DFT results

monoclinic HfO2 (P21/c), interstitial N next to interstitial N, charge +2, at a 3-fold site of O, C1 symmetry, local vibrational mode: the 4th highest of 4 by DFT-r2SCAN (remark: its lab check passed, but had no case like this) -> change in harmonic vibrational wavenumber upon ¹⁵N labeling of both ¹⁴N atoms in the defect -15.2 cm-1
AlN (wurtzite), Mg content 8.33% and Si content 8.33% of cation sites, zero pressure, single Al40Mg4Si4N48 SQS realization, lowest switching path found with all atoms free to move independently, 48 f.u. by DFT-r2SCAN (remark: not checked against measurements) -> switching barrier Eb 82.8 meV per formula unit
bare Rh(111), surface Rh atom (bonded to H and 9 Rh, and to C of the adsorbate; level with the adsorbate-free surface's top heavy atom; one of 2 alike) beside reacted GaEt3 (split into C2H5Ga (on Rh) and 2 × C2H5 (on Rh)), coverage 1.01 per nm² by r²SCAN on r²SCAN+rVV10 geometries (remark: other products may be lower) -> ground-state partial charge on Rh from Bader analysis 0.03 e, Bader charge on core-ionised Rh, counting the hole's positive charge -0.09 e, spread of the Rh 3d5/2 initial-state shifts across like atoms (highest minus lowest) 0.08 eV
La2CuGe6 (Amm2), crystal structure from r2SCAN, cell edges b, a, c in order of increasing length by HSE06 + Boltzmann transport with a constant mean free path (remark: the same calculation in r2SCAN missed its lab check; so anisotropic that a polycrystal's value can lie far from the mean) -> Hall carrier density at 295 K from the absolute value of the average Hall coefficient 0.587 ×10²² cm⁻³, Hall mobility at 295 K normalized to a 1 nm mean free path 4.02 cm2/V·s
hydrogen interstitial (H_i) in a-In-Ga-Zn-O with In:Ga:Zn = 5:1:6, mean of the samples by HSE06 (relaxed in HSE06) + transition-state theory with r²SCAN prefactors (remark: a learned potential made the glass; the activation energy is too high, to judge by measurements) -> log₁₀(D / cm² s⁻¹) in charge state +1 at 100 °C -15.9, log₁₀(D / cm² s⁻¹) in charge state +1 at 200 °C -12.8, log₁₀(D / cm² s⁻¹) in charge state +1 at 300 °C -10.9, log₁₀(D / cm² s⁻¹) in charge state +1 at 400 °C -9.5
Si(110), with one H on each top Si atom, Mo atom (in Cl2HMoO2; bonded to 2 O, H and 2 Cl) of reacted MoO2Cl2 (turned into Cl2HMoO2 (with H from the slab, on Si)), coverage 0.80 per nm² by r²SCAN ΔSCF on r²SCAN+rVV10 geometries (remark: not checked against measurements; other products may be lower; less sure, as electrons probably drifted into a level that the hole pulls down; less sure for a transition metal in a compound) -> Mo 3d5/2 BE shift relative to gas-phase MoO2Cl2 (Mo bonded to 2 O and 2 Cl) -3.95 eV, core-hole screening contribution to the Mo 3d5/2 BE shift (referenced to Mo with 2 O and 2 Cl bonded neighbors in MoO2Cl2 vapor) -3.31 eV
two-atom system of uncharged Ne and V in free space, pair energy minus the sum of the isolated-atom energies, lowest state found by scalar-relativistic ωB97M-V (remark: not checked against measurements) -> interatomic potential at 1.5 Å 4.816 eV, interatomic potential at 1.6 Å 2.983 eV, interatomic potential at 1.8 Å 1.208 eV, interatomic potential at 2 Å 0.575 eV, interatomic potential at 2.2 Å 0.340 eV, interatomic potential at 2.4 Å 0.233 eV
CH3C(O)O* + O* → CH2C(O)O* + OH* on Co(0001) by RPBE//rev-vdW-DF2 -> E_act vs. separately adsorbed reactants 1.68 eV
two-atom system of uncharged B and Ba in free space, energy: CM frame, scattering: classical, potential: repulsive part, state: lowest found by scalar-relativistic MP2 (remark: not checked against measurements) -> transport cross section at 100 eV 3.03 Å², transport cross section at 300 eV 1.63 Å², transport cross section at 1000 eV 0.738 Å², transport cross section at 3000 eV 0.310 Å²
reaction AlH3(N(CH3)3)* → AlH3* + N(CH3)3* on Mo(110) precovered with 10.7 F per nm², lateral cell area: 1.12 nm² by optB88-vdW//rev-vdW-DF2 (remark: the same calculation in rev-vdW-DF2 missed its lab check on clean surfaces' barriers; the layer has a lower arrangement that the search missed; the barrier may be too high, as the path starts above the reactants' lowest state; the layer rearranges into a higher form than its reference, and a lower one may exist; the clean surface was searched harder than the layer; only an estimate, as no saddle converged) -> coverage-induced shift of the transition-state energy from its clean-surface value, both relative to the gas phase 0.65 eV
LaPd2Ga3 (P6/mmm), r2SCAN-relaxed structure by PBEsol + Boltzmann transport with a constant mean free path (remark: the same calculation in r2SCAN missed its lab check) -> Hall carrier density at 295 K from the absolute value of the average Hall coefficient 5.47 ×10²² cm⁻³, Hall mobility at 295 K normalized to a 1 nm mean free path 0.936 cm2/V·s
non-crystalline InGaZnO4, In atom (with a share of the trapped electrons; neighbours O at 2.11, 2.15, 2.18, 2.35 and 2.38 Å; nearest metal Zn at 2.71 Å; 1.97 Å from the defect) at an O vacancy (charge 0; the missing O was bonded to 3 In and 1 Zn; nearest metals Zn at 1.6 Å, In at 2.0 Å, In at 2.3 Å, In at 2.5 Å and Zn at 3.0 Å) by HSE06 on r²SCAN geometries (remark: such values missed their lab check, which had only other elements; a learned potential made the glass) -> indium-115 quadrupolar coupling C_Q -151 MHz, asymmetry parameter η of the electric field gradient tensor 0.57
gaseous W(CH3O)(OH)F4 by ωB97X-D3(BJ) -> dipole moment μ 4.68 D
reactant complex of the gas-phase reaction HfCpCl3 + SiCl(OSiH3)3 → HfCl4 + Si(OSiH3)3(cyclo[CHCHCHCHCH]), singlet; second reactant: a molecular model of a chloride; surface modeled: silica by PW6B95-D3(BJ)//ωB97X-D3(BJ) (remark: not checked against measurements) -> H_rel (298 K, separated reactants as zero) -35.8 kJ/mol
tetragonal (P42/nmc) ZrO2 with Sc on 6.25% of the cation sites, compensating vacancies on 1.56% of the O sites and uncompensated vacancies on 1.56% of the O sites, stress-free, one quasi-random Zr30Sc2O62 cell by DFT-PBEsol (remark: not checked against measurements) -> shortest pseudocubic lattice parameter 5.063 angstrom, intermediate axis length of the pseudocubic unit cell 5.064 angstrom, max(apc, bpc, cpc) 5.154 angstrom
gas-phase reaction ZnH(SMe) → ZnH + SMe by PBE0-D3(BJ) -> d(Zn-S) to the leaving ligand in the reactant 2.151 angstrom, total Mayer-Wiberg bond order to the leaving ligand 0.50, relaxed force constant of the bond that breaks 213 N/m, q_Bader(leaving ligand) in the reactant -0.45 e, vertical electronic dissociation energy (unrelaxed fragments) 337 kJ/mol
N_O in amorphous Ga-Zn oxide (Ga:Zn = 5:1), relative to half a molecule each of N2 and O2, electron chemical potential at the CBM, O site originally bonded to Ga at 1.86, 1.89 and 1.98 Å by DD-PBE0 (remark: a learned potential made the glass; not checked against measurements, and a related check on crystals missed; one site in one model; may include the glass's own relaxation) -> charged-state formation energy (q = +1) 6.99 eV, charged-state formation energy (q = -1) 2.34 eV
TS geometry for migration of atomic carbon into Ir(111), 1.7 C atoms per nm², between the lowest-energy site up to 2.15 Å below the surface and the lowest-energy site 2.15–4.3 Å below it by rev-vdW-DF2 -> maximum host-atom displacement Δr_max 0.26 angstrom, deformation energy E_def of the host lattice 1.77 eV
gas-phase dissociative ionization e⁻ + BMe(NEt2) → B(NEt2)⁺ + CH3 + 2 e⁻ by r²SCAN-D4//ωB97X-D3(BJ) (remark: not checked against measurements) -> thermochemical threshold at 0 K 10.61 eV
an isolated pair of neutral H and N atoms, lowest electronic state found, relative to the separate atoms by scalar-relativistic r²SCAN (remark: not checked against measurements) -> interatomic potential at 0.05 Å 1540.0 eV, interatomic potential at 0.07 Å 1000.3 eV, interatomic potential at 0.1 Å 616.3 eV, interatomic potential at 0.125 Å 447.7 eV, interatomic potential at 0.15 Å 340.3 eV, interatomic potential at 0.2 Å 212.6 eV
a-In-Zn-O (cation ratio In:Zn = 5:1), O atom (neighbours In at 2.10 Å (which has 5 O), In at 2.13 Å (5 O), In at 2.14 Å (5 O), Zn at 2.41 Å (5 O); 2.88 Å from the defect) at an O vacancy holding one H (charge +1; as H on metal; the missing O was bonded to 4 In; nearest metals In at 2.0 Å, In at 2.2 Å, In at 2.8 Å, In at 3.0 Å and In at 3.6 Å) by DFT-r2SCAN (remark: not checked against measurements; a learned potential made the glass; without the cell's charged background, about 0.2 eV higher per unit of positive charge; with the core hole its sign may differ) -> initial-state ΔBE(O 1s) vs. the O mean in the defect-free film 0.14 eV, initial-state O 1s core-level shift (CLS) from the same atom's binding energy in the pristine structure 0.27 eV
free-standing TiO2 in the rutile structure (P42/mnm, (110) slab, thickness = 4 cation layers), 2×1 lateral supercell (A = 38 Å²), top and bottom surfaces each carrying 5 H2O by r²SCAN+rVV10 (remark: not checked against measurements; these methods wrongly put other TiO2 phases below rutile) -> energy above the bulk rutile polymorph (P42/mnm) plus free H2O at 0 K -287.0 meV per cation
SiCl4 on the clean, siloxane-closed (0001) surface of α-quartz SiO2, molecularly adsorbed at 0.70 per nm² by RPA+rSE@PBEsol//r²SCAN+rVV10 (remark: not checked against measurements) -> adsorption energy E_ads (negative = exothermic) -0.31 eV
alpha-quartz GeO2 (P3121), interstitial As by DFT-HSE06 (remark: a lower state may be missing; the host's gap may be too narrow; this method missed its lab check) -> trap level Et − Ev (3+/+) 2.76 eV, trap depth Ec − Et (3+/+) 3.10 eV, trap level Et − Ev (+/-) 4.32 eV, trap depth Ec − Et (+/-) 1.53 eV
the gas-phase reaction MoOF3 → MoOF2 + F by CCSD(T)//PBE0-D3(BJ) -> bond dissociation enthalpy at 298 K 440.4 kJ/mol
additional O atom in a-Ta75Si25, mean over cells, most stable site half filled in equilibrium with ideal triplet O2 gas by RPBE on rescaled r²SCAN geometries (remark: not checked against measurements; the glass itself settled at a site, which makes this unsure; a learned potential made the glass) -> log10 gas pressure (bar, 25 °C) -101.9, log10 gas pressure (bar, 100 °C) -79.4, log10 gas pressure (bar, 400 °C) -39.8
amorphous In-Ga-Zn oxide (In:Ga:Zn = 2:1:3), O atom (bonded to 2 In and 1 Ga; 3.10 Å from the defect) at an O vacancy (charge 0; the missing O was bonded to 2 In, 1 Ga and 1 Zn; nearest metals In at 1.9 Å, In at 2.2 Å, Ga at 2.4 Å, Zn at 3.0 Å and Zn at 3.4 Å) by DFT-r2SCAN (remark: such values missed their lab check; a learned potential made the glass; includes a lasting rearrangement of the glass) -> oxygen-17 quadrupolar coupling C_Q 4.82 MHz, asymmetry parameter η of the electric field gradient tensor 0.04
Na (P63/mmc), r2SCAN-relaxed structure by PBEsol + Boltzmann transport with a constant relaxation time (remark: the same calculation in r2SCAN missed its lab check on Hall coefficients for a constant mean free path) -> low-field ordinary Hall constant at 295 K for a field applied along the a direction (positive if hole-like) -2.35 ×10⁻¹⁰ m³/C, low-field ordinary Hall coefficient RH at 295 K for B ∥ c -2.35 ×10⁻¹⁰ m³/C, ordinary ⟨RH⟩ (295 K, B → 0, orientation average) -2.35 ×10⁻¹⁰ m³/C
gaseous AgCl(CNMe), name: chloro(methyl isocyanide)silver by binary-encounter-Bethe (BEB) theory on Hartree-Fock orbitals with an ωB97M-V threshold (remark: not checked against measurements; Hartree-Fock's electronic state may differ from DFT's) -> total electron ionization (EI) cross-section maximum 14.4 Å², electron energy at the ionization cross section maximum 78 eV
1L HfSe2 on 1L GaSe in parallel orientation with AbbA BcA registry, stacking listed bottom to top, anions in uppercase, layers strained to a common in-plane lattice constant by optB86b-vdW (remark: not checked against measurements) -> electrostatic potential step Δφ across the slab (vacuum above minus below) -58.8 mV, interlayer shear frequency ωS in the rigid-layer model 13.8 cm-1, rigid-layer compressional mode frequency 27.1 cm-1
a-InGaZnO (In:Ga:Zn = 1:1:2), O atom (bonded to 2 In and 2 Zn at 1.98 to 2.24 Å), quenched structure 6, no defects by DFT-r2SCAN (remark: such values missed their lab check; a learned potential made the glass) -> oxygen-17 quadrupolar coupling C_Q 3.81 MHz, asymmetry parameter η of the electric field gradient tensor 0.74
zinc-blende ZnSe (F-43m), Ge_Zn by r²SCAN with HSE06 band edges -> ZPL (h⁺ capture at q = 0) 1.27 eV, lattice relaxation energy for hole capture by the 0 charge state 0.40 eV, avg. phonon energy (h⁺ capture at q = 0) 21 meV, lower-bound estimate of the Huang–Rhys parameter S for hole trapping in charge state 0 18.7, classical barrier for nonradiative hole capture in charge state 0 0.48 eV, 300 K emission peak width (FWHM) for capture of a VBM hole by the 0 charge state 0.35 eV